Computed values

unimolecular gas-phase decomposition of AsH(NH2) to AsH + NH2 by PBE0-D3(BJ)//ωB97X-D3(BJ) (remark: not checked against measurements) => BDE at 0 K 2.74 eV